First-principles data

gaseous [(CuI)2]⁺, doublet, cation of: copper monoiodide dimer
functional: ωB97X-D3(BJ)
Hirshfeld (stockholder) charge of each Cu atom: 0.47 e
Hirshfeld (stockholder) charge of each I atom: 0.04 e
Hirshfeld atomic spin population of each Cu: 0.21
Hirshfeld atomic spin population of each I: 0.29